Task: estimate the r2SCAN+rVV10//rev-vdW-DF2 result for the reaction Rh(hfac)(CO)2* → Rh(CO)2* + hfac* on Rh(211) precovered with 5.6 Al per nm² (1.78 nm² cell, hfac: hexafluoroacetylacetonate) (remark: the same calculation in rev-vdW-DF2 missed its lab check on clean surfaces' barriers; it may split as it lands; the slab's lower magnetic state isn't used; DFT didn't follow the whole path).
Answer: activation barrier from the adsorbed reactant 2.04 eV